Compound; Case; Functional; Result
first intermediate in the aqueous cleavage of the Hf-O bond of Hf(OH)3-OZr(OH)3 (a cluster model of doped or mixed HfO2) by F⁻; "3 further explicit waters, etchant at 1 mol/L, a path on which the metal first binds the new group; at this point: with the bond whole and a new group other than water on the metal"; ωB97M-V/SMD//B3LYP-D4; "Hf-O Wiberg bond order (bond to the leaving group) 0.73; intrinsic atomic orbital charge on the central Hf 1.70 e; intrinsic atomic orbital charge on the leaving O -0.86 e; Hf-F Wiberg bond order (new bond) 0.58"
second intermediate in the aqueous cleavage of the Hf-O bond of Hf(OH)3-OHf(OH)3 (a cluster model of HfO2) by oxalic acid; "3 further explicit waters, etchant at 1 mol/L, a path on which the metal first binds the new group; at this point: with the bond whole and a new group other than water on the metal"; ωB97M-V/SMD//B3LYP-D4; "Hf-O Wiberg bond order (bond to the leaving group) 0.43; intrinsic atomic orbital charge on the central Hf 1.73 e; intrinsic atomic orbital charge on the leaving O -0.80 e"
third transition state in the aqueous cleavage of the Hf-O bond of Hf(OH)3-OSi(OH)3 (a cluster model of a silicate of Hf) by F⁻; "3 further explicit waters, etchant at 1 mol/L, a path on which the metal first binds the new group; at this point: Hf-O breaks"; ωB97M-V/SMD//B3LYP-D4; "Hf-O Wiberg bond order (bond to the leaving group) 0.05; intrinsic atomic orbital charge on the central Hf 1.81 e; intrinsic atomic orbital charge on the leaving O -0.93 e"
first transition state in the aqueous cleavage of the Hf-O bond of Hf(OH)3-OSi(OH)3 (a cluster model of a silicate of Hf) by H3PO4; "3 further explicit waters, etchant at 1 mol/L, a path on which the metal first binds the new group; at this point: Hf-O forms"; ωB97M-V/SMD//B3LYP-D4; "Hf-O Wiberg bond order (bond to the leaving group) 0.79; intrinsic atomic orbital charge on the central Hf 1.82 e; intrinsic atomic orbital charge on the leaving O -0.94 e; Hf-O Wiberg bond order (forming bond) 0.06"
intermediate in the aqueous cleavage of the Hf-O bond of Hf(OH)3-OAl(OH)2(H2O) (a cluster model of doped or mixed HfO2) by HCl; "3 further explicit waters, etchant at 1 mol/L, its parts already together, a path on which the metal first binds the new group; at this point: with the bond whole and a new group other than water on the metal"; ωB97M-V/SMD//B3LYP-D4; "Hf-O Wiberg bond order (bond to the leaving group) 0.43; intrinsic atomic orbital charge on the central Hf 1.63 e; intrinsic atomic orbital charge on the leaving O -0.84 e; Hf-Cl Wiberg bond order (new bond) 0.73"
transition state in the aqueous cleavage of the Hf-O bond of Hf(OH)3-OTi(OH)3 (a cluster model of doped or mixed HfO2) by acid hydrolysis with H3O⁺; "3 further explicit waters, etchant at 1 mol/L, hydrolysis; at this point: Hf-O breaks"; ωB97M-V/SMD//B3LYP-D4; "Hf-O Wiberg bond order (bond to the leaving group) 0.06; intrinsic atomic orbital charge on the central Hf 1.84 e; intrinsic atomic orbital charge on the leaving O -0.76 e"
the first transition state in the aqueous cleavage of the Hf-O bond of HfF3-OSi(OH)3 (a cluster model of a silicate of Hf) by H2O2 (keeping its O-O bond); "3 further explicit waters, etchant at 1 mol/L, a path on which the metal first binds the new group; at this point: Hf-O forms"; ωB97M-V/SMD//B3LYP-D4; "Hf-O Wiberg bond order (bond to the leaving group) 0.65; intrinsic atomic orbital charge on the central Hf 1.85 e; intrinsic atomic orbital charge on the leaving O -0.99 e; Hf-O Wiberg bond order (forming bond) 0.12"
TS2 for cleavage of the Hf–O bond of the HfO2 model cluster Hf(OH)3-OHf(OH)3 by HF in water; "3 further explicit waters, etchant at 1 mol/L, a path on which the metal first binds the new group; at this point: Hf-O breaks and H transfer"; ωB97M-V/SMD//B3LYP-D4; "Hf-O Wiberg bond order (bond to the leaving group) 0.07; intrinsic atomic orbital charge on the central Hf 1.81 e; intrinsic atomic orbital charge on the leaving O -0.85 e"
first transition state in the aqueous cleavage of the Hf-O bond of Hf(OH)3-OSi(OH)3 (a cluster model of a silicate of Hf) by HF with H3O⁺; "3 further explicit waters, etchant at 1 mol/L, its parts already together, a path on which the metal first binds the new group; at this point: Hf-F forms"; ωB97M-V/SMD//B3LYP-D4; "Hf-O Wiberg bond order (bond to the leaving group) 0.81; intrinsic atomic orbital charge on the central Hf 1.81 e; intrinsic atomic orbital charge on the leaving O -0.94 e; Hf-F Wiberg bond order (forming bond) 0.10"
second transition state in the aqueous cleavage of the Hf-O bond of Hf(OH)3-OHf(OH)3 (a cluster model of HfO2) by oxalic acid; "3 further explicit waters, etchant at 1 mol/L, a path on which the metal first binds the new group; at this point: Hf-O forms"; ωB97M-V/SMD//B3LYP-D4; "Hf-O Wiberg bond order (bond to the leaving group) 0.45; intrinsic atomic orbital charge on the central Hf 1.76 e; intrinsic atomic orbital charge on the leaving O -0.80 e; Hf-O Wiberg bond order (forming bond) 0.09"
second transition state in the aqueous cleavage of the Hf-O bond of Hf(OH)2F-OHf(OH)3 (a cluster model of HfO2) by H2O2 (keeping its O-O bond); "3 further explicit waters, etchant at 1 mol/L, a path on which the metal first binds the new group; at this point: H transfer"; ωB97M-V/SMD//B3LYP-D4; "Hf-O Wiberg bond order (bond to the leaving group) 0.49; intrinsic atomic orbital charge on the central Hf 1.78 e; intrinsic atomic orbital charge on the leaving O -0.81 e"
TS2 for cleavage of the Hf–O bond of the HfO2 model cluster Hf(OH)2F-OHf(OH)3 by HCl in water; "3 further explicit waters, etchant at 1 mol/L, its parts already together, a path on which the metal first binds the new group; at this point: Hf-O breaks"; ωB97M-V/SMD//B3LYP-D4; "Hf-O Wiberg bond order (bond to the leaving group) 0.05; intrinsic atomic orbital charge on the central Hf 1.73 e; intrinsic atomic orbital charge on the leaving O -0.81 e"
first intermediate in the aqueous cleavage of the Hf-O bond of HfF3-OSi(OH)3 (a cluster model of a silicate of Hf) by HF; "3 further explicit waters, etchant at 1 mol/L, a path on which the metal first binds the new group; at this point: with the bond whole and a new group other than water on the metal"; ωB97M-V/SMD//B3LYP-D4; "Hf-O Wiberg bond order (bond to the leaving group) 0.66; intrinsic atomic orbital charge on the central Hf 1.89 e; intrinsic atomic orbital charge on the leaving O -0.99 e"
second intermediate in the aqueous cleavage of the Hf-O bond of Hf(OH)2F-OHf(OH)3 (a cluster model of HfO2) by H2O2 (keeping its O-O bond); "3 further explicit waters, etchant at 1 mol/L, a path on which the metal first binds the new group; at this point: with the bond whole and a new group other than water on the metal"; ωB97M-V/SMD//B3LYP-D4; "Hf-O Wiberg bond order (bond to the leaving group) 0.46; intrinsic atomic orbital charge on the central Hf 1.81 e; intrinsic atomic orbital charge on the leaving O -0.82 e"
first transition state in the aqueous cleavage of the Hf-O bond of Hf(OH)3-OSi(OH)3 (a cluster model of a silicate of Hf) by HF; "3 further explicit waters, etchant at 1 mol/L, a path on which the metal first binds the new group; at this point: Hf-F forms"; ωB97M-V/SMD//B3LYP-D4; "Hf-O Wiberg bond order (bond to the leaving group) 0.77; intrinsic atomic orbital charge on the central Hf 1.83 e; intrinsic atomic orbital charge on the leaving O -0.97 e; Hf-F Wiberg bond order (forming bond) 0.07"
intermediate in the aqueous cleavage of the Hf-O bond of Hf(OH)3-OY(OH)2(H2O) (a cluster model of doped or mixed HfO2) by HCl; "3 further explicit waters, etchant at 1 mol/L, its parts already together, a path on which the metal first binds the new group; at this point: with the bond whole and a new group other than water on the metal"; ωB97M-V/SMD//B3LYP-D4; "Hf-O Wiberg bond order (bond to the leaving group) 0.48; intrinsic atomic orbital charge on the central Hf 1.62 e; intrinsic atomic orbital charge on the leaving O -0.82 e; Hf-Cl Wiberg bond order (new bond) 0.49"